{"formula": "orthorhombic MgAu5Al2 intermetallic", "sg": "Cmmm", "xc": "r2SCAN meta-GGA", "remark": "doubtful: the cell and its end members may not have kept one structure", "alloy formation enthalpy from the I4/mmm parent compounds Mg3Al and Au3Al [meV/atom]": -171.5}